Simulation summary

Crystal & Functional & Band offset VBM(ZrO2) − VBM(V2O5) [eV] & Band offset CBM(ZrO2) − CBM(V2O5) [eV] \\
\hline
monoclinic ZrO2(11-1) on monoclinic V2O5(001) & r2SCAN+rVV10 with HSE06 band edges & 1.58 & 3.95 \\